Computed values

| Compound | Symmetry | Method | Remark | Result |
|---|---|---|---|---|
| La8As3NS3 | R-3m | PET-OMat-S (machine-learned potential) | - | shear modulus (Hill average) 35.79 GPa; Young's modulus (Hill average) 90.27 GPa; elastic constant C11 110.4 GPa; elastic constant C12 32.94 GPa; elastic constant C13 46.49 GPa; elastic constant C33 94.08 GPa |
| Hg3Zn2Te5 | Imm2 | PET-OMAD-S (machine-learned potential) | - | shear modulus (Hill average) 14.43 GPa; Young's modulus (Hill average) 38.90 GPa; Poisson's ratio (Hill average) 0.348; longitudinal speed of sound in a polycrystal 2.941 km/s; transverse speed of sound in a polycrystal 1.420 km/s; elastic Debye temperature 150.0 K |
| MgAgInS3 | Cm | r²SCAN | - | shear modulus (Hill average) 16.57 GPa; Young's modulus (Hill average) 45.44 GPa; Poisson's ratio (Hill average) 0.371; longitudinal speed of sound in a polycrystal 4.510 km/s; transverse speed of sound in a polycrystal 2.042 km/s; elastic Debye temperature 238.0 K |
| CdBeHg2Te4 | I-42m, #121 | PET-MAD-S 1.6 (machine-learned potential) | - | shear modulus (Hill average) 17.89 GPa; Young's modulus (Hill average) 47.20 GPa; elastic constant C11 59.13 GPa; elastic constant C12 35.79 GPa; elastic constant C13 36.16 GPa; elastic constant C33 57.02 GPa |
| Zr2TiPdNi3P4 | Pm | SevenNet-l3i5 (machine-learned potential) | - | shear modulus (Hill average) 61.47 GPa; Young's modulus (Hill average) 161.8 GPa; highest zone-centre vibration of the computed cell 380.6 cm⁻¹; energy of mixing from Zr3PdNi3P4 and Ti3PdNi3P4 in the Pm structure 13.50 meV/atom; Poisson's ratio (Hill average) 0.316; longitudinal speed of sound in a polycrystal 5.934 km/s |
| Cu2In2SeS3 | C2, #5 | r²SCAN | - | shear modulus (Hill average) 26.27 GPa; Young's modulus (Hill average) 70.08 GPa; energy of mixing from CuInSe2 and CuInS2 in the I-42d structure 2.498 meV/atom; Poisson's ratio (Hill average) 0.334; longitudinal speed of sound in a polycrystal 4.580 km/s; transverse speed of sound in a polycrystal 2.288 km/s |
| Ta5MoN6 | P-6 | PET-OMAD-S (machine-learned potential) | - | shear modulus (Hill average) 168.0 GPa; Young's modulus (Hill average) 425.0 GPa; elastic constant C11 483.2 GPa; elastic constant C12 230.3 GPa; elastic constant C13 164.1 GPa; elastic constant C33 632.8 GPa |
| Pd7Au3 | C2/m, #12 | MACE-MPA-0 (machine-learned potential) | - | shear modulus (Hill average) 44.32 GPa; Young's modulus (Hill average) 120.6 GPa; Poisson's ratio (Hill average) 0.360; longitudinal speed of sound in a polycrystal 3.854 km/s; transverse speed of sound in a polycrystal 1.801 km/s; elastic Debye temperature 238.4 K |
| SrSiVBiO8 | P3, #143 | PET-OMAD-S (machine-learned potential) | doubtful: the cell is unstable against strain in DFT | shear modulus (Hill average) 27.24 GPa; Young's modulus (Hill average) 68.49 GPa; Poisson's ratio (Hill average) 0.257; longitudinal speed of sound in a polycrystal 3.973 km/s; transverse speed of sound in a polycrystal 2.271 km/s; elastic Debye temperature 317.9 K |
| Cu2HgGeTe2S2 | Pmn21, #31 | PET-OMAD-S+D3(BJ) (machine-learned potential) | - | shear modulus (Hill average) 20.22 GPa; Young's modulus (Hill average) 55.09 GPa; highest zone-centre vibration of the computed cell 344.4 cm⁻¹; energy of mixing from Cu2HgGeS4 and Cu2HgGeTe4 in the Pmn21 structure 25.11 meV/atom; Poisson's ratio (Hill average) 0.362; longitudinal speed of sound in a polycrystal 3.778 km/s |
| Co3Si2Ge2 | Cm, #8 | SevenNet-0 (machine-learned potential) | - | shear modulus (Hill average) 39.03 GPa; Young's modulus (Hill average) 107.0 GPa; highest zone-centre vibration of the computed cell 350.9 cm⁻¹; Poisson's ratio (Hill average) 0.370; longitudinal speed of sound in a polycrystal 5.312 km/s; transverse speed of sound in a polycrystal 2.409 km/s |
| Ta4Nb5W | Amm2, #38 | PET-MAD-S 1.6 (machine-learned potential) | - | shear modulus (Hill average) 29.37 GPa; Young's modulus (Hill average) 81.76 GPa; highest zone-centre vibration of the computed cell 177.8 cm⁻¹; energy of mixing from Ta2W3 and Ta2Nb3 in the I4/mmm structure 1.775 meV/atom; Poisson's ratio (Hill average) 0.392; longitudinal speed of sound in a polycrystal 3.607 km/s |